First-principles data

clean InP(110), surface In atom (bonded to 3 P, and to Cl of the adsorbate; 0.3 Å below the adsorbate-free surface's top heavy atom) beside reacted HCl (split into Cl (on In) and H (on P)), surface concentration Γ = 0.68 nm⁻² by HSE06 ΔSCF on r²SCAN+rVV10 geometries (remark: its lab check passed, but had no case like this; other products may be lower) -> binding energy offset of the indium 3d5/2 photoemission peak from the substrate's own peak -0.33 eV
clean Si-Co-Si trilayer-terminated CoSi$_2$(111), In atom (bonded to 3 Cl, and to Co and Si of the surface) of intact adsorbed InCl3, surface concentration Γ = 0.91 nm⁻² by RPBE ΔSCF on r²SCAN+rVV10 geometries (remark: not checked against measurements; at best metastable, as a reacted form is lower) -> ΔBE(In 3d5/2) vs. In bonded to 3 Cl in gas-phase InCl$_3$, after adding the work function Φ of the adsorbate-free surface -3.38 eV
clean GaAs(110), In atom (in C2H6In; bonded to 2 C, and to As of the surface) of reacted InMe3 (split into C2H6In (on As) and CH3 (on Ga)), surface concentration Γ = 0.74 nm⁻² by HSE06 ΔSCF on r²SCAN+rVV10 geometries (remark: not checked against measurements; other products may be lower) -> ΔBE(In 3d5/2) vs. In bonded to 3 C in InMe3(g) -0.76 eV
amorphous InGaZnO4 with 6.9 OH per nm², surface In atom (bonded to 4 O, and to C of the adsorbate; 1.3 Å below the adsorbate-free surface's top heavy atom) beside intact adsorbed MgCp2, coverage 0.86 per nm² by HSE06 ΔSCF on r²SCAN+rVV10 geometries (remark: its lab check passed, but had no case like this; one small patch, and a learned potential made the glass; the surface is metastable, as it has a lower form; partly dissociated, with a bond stretched by over 18%; a bond of the surface opens) -> binding energy offset of the indium 3d5/2 photoemission peak from the substrate's own peak 0.36 eV
F-terminated bixbyite In$_2$O$_3$(111) (10.1 F nm⁻²), surface In atom (bonded to 3 F and 3 O; 1.8 Å below the surface's top heavy atom) by HSE06 ΔSCF on r²SCAN+rVV10 geometries (remark: its lab check passed, but had no case like this; one of several forms of this termination) -> binding energy offset of the indium 3d5/2 photoemission peak from the substrate's own peak 0.07 eV
gaseous chlorodimethylindium (InMe2Cl), In atom (bonded to 2 C and Cl), isolated gas-phase molecule by r²SCAN ΔSCF on r²SCAN+rVV10 geometries (remark: its lab check passed, but lacked some of these elements) -> ΔBE(In 3d5/2) vs. In bonded to 3 C in InMe3(g) 0.99 eV, initial-state part of the In 3d5/2 shift (relative to In bonded to 3 C in gaseous InMe3) 0.95 eV, final-state (screening) part of the In 3d5/2 shift (relative to In bonded to 3 C in gaseous InMe3) 0.04 eV
(101) face of alpha-cristobalite SiO$_2$ carrying 4.9 hydroxyls per square nanometre as single silanols, In atom (in C2H6InO3; bonded to 2 C, and to O of the surface) of the adsorbed product of the step O-InMe2* + O3 → O-InMe(CH2-OOOH)* (earlier: InMe3 binds at O-H and loses Me as CH4), surface concentration Γ = 0.61 nm⁻² by r²SCAN ΔSCF on r²SCAN+rVV10 geometries (remark: not checked against measurements; the product may have lower forms) -> ΔBE(In 3d5/2) vs. In bonded to 3 C in InMe3(g) 0.29 eV, initial-state part of the In 3d5/2 shift (relative to In bonded to 3 C in gaseous InMe3) 0.97 eV, final-state (screening) part of the In 3d5/2 shift (relative to In bonded to 3 C in gaseous InMe3) -0.68 eV
gaseous triethylindium (InEt3), In atom (bonded to 3 C), isolated gas-phase molecule by HSE06 ΔSCF on r²SCAN+rVV10 geometries (remark: its lab check passed, but lacked some of these elements) -> ΔBE(In 3d5/2) vs. In bonded to 3 C in InMe3(g) -0.36 eV